Computed values

1. β-Si3N4(0001) with 6.0 NH2/nm² and 6.0 NH/nm², band of the symmetric C-H stretch of CH3 bonded to N (mixed with the C-H stretch of CH3 bonded to N; 2 modes per cell) at the reacting site after the step N-H* + HfCp(NMe2)3 → N-Hf(C5H5)(NMe2)2* + HNMe2, cell covering 1.5 square nanometres: PBEsol (remark: not checked against measurements; the product may have lower forms; rough, from few k-points) absolute IR intensity A per cell (E ∥ surface, both directions summed) 220 km/mol
2. m-ZrO2(-111) hydroxylated with 4.5 bridging OH nm⁻², reaction Ru(tmm)(CO)3 → Ru(tmm)(CO)2* + CO (Ru(tmm)(CO)3 = tricarbonyl(trimethylenemethane)ruthenium) at a full inhibitor layer of aniline (bound by aniline + OH* → C6H6N* + H2O; 2.3 per nm²), cell footprint 1.33 nm², gas pressure set to 10 Pa: transition-state theory on r²SCAN+rVV10 (remark: not checked against measurements; with estimated vibrations) log10 of the prefactor of the reaction from the adsorbed state in s⁻¹ at 250 °C 12.7, log10[k(250 °C)/s⁻¹] for the adsorbed precursor state reacting -8.8
3. magnesium film strained to the in-plane lattice constant of bare, titanium-terminated TiN(111): rev-vdW-DF2 (remark: the same calculation in r2SCAN+rVV10 missed its lab check on wetting; the slab's magnetism may be an artefact) energy per atom to add ML 1, referenced to strain-free bulk metal (negative if wetting) -0.63 eV, energy per atom to add ML 2, referenced to strain-free bulk metal -0.05 eV, energy per atom to add ML 3, referenced to strain-free bulk metal 0.01 eV, Δγ for the first monolayer, bulk-metal reference -1.30 J/m^2, monolayer binding energy per adatom, relative to atoms in vacuum, for the first ML (> 0 if bound) 2.00 eV
4. nitrogen-on-oxygen substitutional defect in amorphous indium-gallium-zinc oxide (In:Ga:Zn molar ratio of 3:1:1), oxygen position formerly bound to one gallium (2.00 Å) and three indium atoms (2.19, 2.32, 2.34 Å): HSE06 (relaxed in HSE06) (remark: a learned potential made the glass; not checked against measurements, and a related check on crystals missed; one site in one model) incorporation energy of ½N2 into the O vacancy (initial charge 0, final charge -1, Fermi energy at the CBM, negative if exothermic) -0.11 eV, incorporation energy of ½N2 into the O vacancy (initial charge +2, final charge -1, Fermi energy at the CBM, negative if exothermic) 0.54 eV
5. a-HfO2 (6.7 OH/nm²), reaction Mo(CO)6 → Mo(CO)5* + CO, cell footprint 1.19 nm², gas pressure set to 10 Pa: transition-state theory on rev-vdW-DF2//r²SCAN+rVV10 (remark: this method missed its lab check on sticking probabilities; one patch of a glass that a learned potential made) base-10 logarithm of the per-site net rate in s⁻¹ at 150 °C, assuming no competing reactions -7.7, base-10 logarithm of the per-site net rate in s⁻¹ at 250 °C, assuming no competing reactions -6.3, base-10 logarithm of the per-site net rate in s⁻¹ at 350 °C, assuming no competing reactions -5.3, base-10 logarithm of the per-site net rate in s⁻¹ at 450 °C, assuming no competing reactions -4.5
6. β-phase ZrF4(100), ligand transfer F* + AlCl3 → Cl* + AlFCl2, which hands Cl to a top Zr atom (originally bonded to 6 F), simulation cell with a 1.54 nm² cross-section parallel to the surface: r²SCAN+rVV10 ZPVE correction to the activation barrier from the adsorbed state -0.01 eV, ΔZPE of the transition state relative to the separated reactants 0.06 eV, zero-point energy contribution to the adsorption energy prior to reaction 0.07 eV, reaction ZPE change, ΔZPE_rxn (separated products minus separated reactants) 0.00 eV
7. polar orthorhombic (Pca21) Hf0.5Zr0.5O2 with Ga on 6.25% of the cation sites, Sc on 6.25% of the cation sites and compensating vacancies on 3.12% of the O sites, stress-free, one quasi-random Hf14Zr14Ga2Sc2O62 cell: LDA (remark: a more distorted form of the stress-free polar phase is lower) tr(ε^S)/3 (static, relative) 25.2, ε11^S (static, a = long axis) 20.5, static dielectric constant along b at fixed strain 24.4, static k value along the polar c axis at fixed strain 30.8
8. the gas-phase dissociative ionization e⁻ + Hnacnac → nacnac⁺ (rearranged) + H + 2 e⁻, parent molecule: N,N'-dimethyl-2,4-pentanediimine (enamine), nacnac: the neutral radical of the N,N'-dimethyl-2,4-pentanediiminato ligand: PBE0-D3(BJ)//ωB97X-D3(BJ) thermochemical threshold at 0 K 8.14 eV
9. Si0.5Ge0.5(100), with OH on each dimer's Si and H on its Ge, on alternate sides of the row, surface Si atom (bonded to O and 3 Ge; 1.5 Å below the surface's top heavy atom): HSE06 ΔSCF on r²SCAN+rVV10 geometries (remark: one random arrangement of the alloy) Si 2p3/2 BE (vs. E_vac, one-point calibration to experiment) 104.65 eV, ΔEB(Si 2p3/2) relative to the substrate line 0.91 eV
10. Si, nearest-neighbor B_Si–Mn_i pair, charge 0, spin 2, about Cs symmetry, nucleus: B with 4 Si at 2.08 to 2.15 Å and 1 Mn at 2.25 Å, part of the defect, 2.25 Å from the atom with the most spin: HSE06 (remark: in a test radical the isotropic part was over 25% off the all-electron value) isotropic hyperfine parameter a for ¹¹B -5.87 MHz, axial part b of the boron-11 hyperfine tensor (where A∥ = a + 2b) 0.98 MHz
11. a-SiO2 with a surface Si-CH3 concentration of 4.1 × 10¹⁴ cm⁻², etch step (*O)3Si(CH3) + HF(g) → (*O)2SiF(CH3) + *OH (HF breaking the Si-O back bond), scission of the 1.66 Å bond at the Si with starting bonds Si-O 1.61, 1.64, 1.66 Å and Si-C 1.84 Å, in-plane cell area 1.45 nm²: HSE06-D3(BJ)//r²SCAN+rVV10 (remark: may include the release of crowding strain; one patch of a glass that a learned potential made; one site of one small amorphous model) calculated post-reaction thin-slab bandgap (products adsorbed, surface states included) 6.91 eV
12. dissociative electron attachment to gas-phase GeCl3(NiPr2) forming NiPr2⁻ and GeCl3: ωB97M-V//ωB97X-D3(BJ) (remark: not checked against measurements) thermochemical threshold at 0 K 2.29 eV
13. Zr(NEtMe)4 adsorbed on hydroxylated anatase TiO2(001), with 4.7 terminal OH per nm², molecular adsorbate, areal density 0.39 nm⁻²: r²SCAN+rVV10 (remark: the gap nearly closes, so it's sensitive to the cell and method; the real surface's reconstruction is left out; at best metastable, as a reacted form is lower in r2SCAN+rVV10) Bader charge on the adsorbate (net, positive for electron loss) 0.29 e, vacuum-level change caused by the adsorbate -0.36 eV
14. bare CoSi2(111) slab whose topmost trilayer is Si–Co–Si, C atom (in C4H12NSi; bonded to 3 H and C; one of 2 alike) of reacted SiH3(NEt2) (split into C4H12NSi (on Co and Si) and H (on Co and Si)), surface concentration Γ = 0.91 nm⁻²: r²SCAN+rVV10 (remark: other products may be lower) bond distance R(C–H) 1.09 Å, C–C bond length 1.51 Å, height relative to the topmost heavy atom of the surface before adsorption 3.1 Å
15. amorphous oxide with a metal composition of In:Ga:Zn = 3:1:2, O atom (bonded to 3 In and 1 Zn; 3.07 Å from the defect) (the 2nd highest in shift of 3 such) at interstitial H (charge -1; as a hydroxyl; nearest metals Zn at 2.3 Å, Zn at 2.5 Å, In at 2.6 Å, In at 2.6 Å and In at 2.9 Å): r²SCAN (remark: not checked against measurements; a learned potential made the glass; it may ionize in a larger cell; metals trap two of the electrons, and in HSE06 such forms are almost never as stable as charge +1; without the cell's charged background, about 0.2 eV higher per unit of positive charge; with the core hole its sign may differ) initial-state ΔBE(O 1s) vs. the O mean in the defect-free film 0.11 eV, ΔEB(O 1s, initial state) with respect to the same site in the defect-free cell -0.01 eV
16. the gas-phase dissociative electron attachment e⁻ + MoH2F2 → MoH2F⁻ + F: ωB97M-V//ωB97X-D3(BJ) (remark: not checked against measurements; a ground state's spin is unsure) thermochemical threshold at 0 K 3.95 eV
17. gas-phase dissociative ionization e⁻ + TiCl3(NMe2) → TiCl3⁺ + NMe2 + 2 e⁻: r²SCAN-D4//ωB97X-D3(BJ) (remark: not checked against measurements) thermochemical threshold at 0 K 11.85 eV
18. Ru(0001), with a quarter layer of O in hcp hollows (2×2), surface Ru atom (bonded to O and 9 Ru, and to Si of the adsorbate; 1.2 Å below the adsorbate-free surface's top heavy atom) beside intact adsorbed Si2Cl6, coverage 0.99 per nm²: RPBE ΔSCF on r²SCAN+rVV10 geometries (remark: its lab check passed, but had no case like this; at best metastable, as a reacted form is lower) binding energy Eb of the ruthenium 3d5/2 level with respect to the Fermi energy after calibration to one experimental line 279.85 eV, ΔEB(Ru 3d5/2) relative to the substrate line -0.15 eV
19. an isolated pair of neutral P and In atoms, lowest electronic state found, relative to the separate atoms: scalar-relativistic CCSD(T) (remark: not checked against measurements) two-body interaction energy at 2 Å separation -0.044 eV, two-body interaction energy at 2.2 Å separation -1.150 eV
20. O vacancy near the amorphous HfO2/amorphous In2O3 interface, within a-In2O3, 1.6 Å beyond interface 2, first shell of 4 In: TASK (remark: one site in one model; one charge is only metastable; the glass itself may hold the carrier; a nearby site is lower; a lower state of another sort isn't counted; not converged with the cell's size; a lower structure may be missing; the same calculation in HSE06 missed its lab check) (+2/0) charge transition level above the a-In2O3 VBM 2.75 eV
21. H2 adsorbed on Mo(110) precovered with 4.5 N(CH3)2 per nm², 1.12 nm² cell: RPBE//rev-vdW-DF2 (remark: the same calculation in rev-vdW-DF2 missed its lab check on clean surfaces; it may split as it lands) binding energy to the surface (negative if bound) 0.02 eV
22. amorphous Ta2O5 sandwiched between TiN(001) electrodes with 5.2 additional O atoms/nm², O atom (bonded to 2 Ta at 1.86 to 1.92 Å with an angle of 154°; 4.0 Å into the amorphous Ta2O5 from the electrode's outer plane) in a stack: r²SCAN (remark: one small model of the interface) topological (Bader) charge of O in the ground state -1.19 e, number of electrons gained by the core-ionized atom in bands within ~1 eV of EF 0.00
23. bare Ta(110), ordered monolayer of the thiol C6H6S (R-SH → RS* + ½ H2, R = phenyl): optB88-vdW on rev-vdW-DF2 geometries (remark: this kind of calculation missed its lab check; at one density or more, a packing with broken molecules is lower, so the layer may not last) optimal packing density among 3.72, 4.35 and 5.21 (lowest energy per molecule) 3.72 molecules/nm²
24. the gas-phase ion-pair formation e⁻ + TeH(OMe) → Te(OMe)⁺ + H⁻ + e⁻: r²SCAN-D4//ωB97X-D3(BJ) (remark: not checked against measurements) thermochemical threshold at 0 K 10.11 eV
25. perovskite modification of SrSnO3, +2% biaxial strain in the (001) film plane, Pnma symmetry, axes of the pseudocubic cell with a ≤ b: PBEsol (remark: the same calculation in r2SCAN+rVV10 missed its lab check; r2SCAN+rVV10 missed a lab check of how strain shifts anatase's soft mode) frequency of the a-polarised soft phonon 143 1/cm, soft phonon frequency for polarization along b 143 1/cm, soft-mode frequency (E ∥ c) 131 1/cm, Δε_soft/ε_ion along a 0.16, fraction of the b-axis ionic permittivity due to the soft mode 0.16, soft-mode fraction of the ionic dielectric constant along c 0.39
26. theta-CuAl2, Zr_Al center: r²SCAN (remark: not checked against measurements) defect relaxation volume 7.8 Å³, biaxial strain coefficient of the formation energy, (001) plane, tensile strain positive 43 meV/%, dE_f/dε (uniaxial stress ∥ [100], tensile ε > 0) 14 meV/%
27. amorphous SiOCN with 11% H (modelled as Si40O40N18C10H14), reaction Si-C + H2O → Si-OH + H-C of one molecule with one Si-C bond, at one 1.98 Å bond picked for a low transition state and for a low product, with the attacked Si bonded to 2 O, 1 N and 1 C, and the leaving C to 2 H and 2 Si at angles of 97°, 109° and 140° to the bond: transition-state theory on r²SCAN+rVV10 (remark: not checked against measurements; the glass is a bond-switching model; may be several orders of magnitude too high; no tunnelling or back reaction) log10 of the rate constant in s⁻¹ from the pre-reaction complex at 25 °C -4.3, log₁₀ k_eff (effective rate per bond in s⁻¹, equilibrium with 1 bar gas, 25 °C) -4.3
28. amorphous oxide with a metal composition of In:Ga:Zn = 1:2:1, Ga atom (bonded to 5 O; 3.67 Å from the defect) at an O vacancy (charge +2; the missing O was bonded to 1 Ga and 3 Zn; nearest metals Zn at 2.2 Å, Zn at 2.4 Å, Ga at 2.7 Å, Zn at 2.9 Å and In at 3.5 Å): r²SCAN (remark: not checked against measurements; a learned potential made the glass; without the cell's charged background, about 0.2 eV higher per unit of positive charge; with the core hole its sign may differ) initial-state ΔBE(Ga 1s) vs. the Ga mean in the defect-free film -0.29 eV, ΔEB(Ga 1s, initial state) with respect to the same site in the defect-free cell 0.00 eV
29. a-Ga-Zn-O (Ga:Zn = 5:1) containing an H_i defect, realization no. 8 of the 174-atom cell: DD-PBE0 (remark: a learned potential made the glass; the activation energy is too high, to judge by measurements) percolation threshold energy for long-range hopping above the most stable site, charge state +1 1.43 eV
30. bare tungsten(110), reaction Hf(OtBu)4 → C16H35HfO4* + H* (by C-H scission; Hf(OtBu)4 = tetrakis(tert-butoxo)hafnium) at a full inhibitor layer of acetylacetone (enol) (bound by Hacac → C5H7O2* + ½ H2; 2.7 per nm²), cell footprint 1.48 nm², gas pressure set to 10 Pa: transition-state theory on r²SCAN+rVV10 (remark: not checked against measurements; assumes that the H is carried off; with estimated vibrations) base-10 logarithm of the per-site net rate in s⁻¹ at 150 °C, assuming no competing reactions -27.4, base-10 logarithm of the per-site net rate in s⁻¹ at 250 °C, assuming no competing reactions -23.6, base-10 logarithm of the per-site net rate in s⁻¹ at 350 °C, assuming no competing reactions -21.0
31. polar dissociation of an isolated SiHFClBr molecule to SiFClBr⁺ and H⁻ by electron impact: B2GP-PLYP-D3(BJ)//ωB97X-D3(BJ) (remark: not checked against measurements) thermochemical threshold at 0 K 11.35 eV
32. van der Waals stack of 5 WS2 sheets in the order AbA, CaC, AcA, CaC, AbA, stacking notation starts at the bottom, capitals mark anions: LDA (remark: not checked against measurements; the LDA lacks long-range dispersion) binding energy per interface between layers 12.37 meV/Å^2